DFT results

When Cl impurity at the Sigma 11 (113) symmetric tilt boundary about [1-10] in fcc Cu (most favorable segregation site, 1 solute per 0.85 nm²) is calculated with r2SCAN, the distance from the Cl solute to the nearest Cu atom is 2.34 Å, the QTAIM charge of the Cl solute is -0.61 e and the Voronoi polyhedral volume of the Cl solute atom is 13.2 Å3.

When Cl at the Cu/TiN coincidence phase boundary with (111) planes facing each other and Ti-terminated TiN (site of lowest segregation energy, one solute atom per 0.66 nm², near-coincidence match of 4:3 surface cells, in-plane rotation 30°, misfit accommodated by straining TiN -2.4% and -2.4%) is calculated with r2SCAN (remark: an idealized interface, with no sites tried inside the TiN), the distance from the Cl solute to the nearest Cu atom is 2.24 Å, the distance from the Cl solute to the nearest Ti atom is 2.31 Å, the distance from the Cl solute to the nearest N atom is 2.94 Å, the Hirshfeld magnetic moment of the chlorine solute is 0.00 μ_B and the Voronoi polyhedral volume of the Cl solute atom is 13.6 Å3.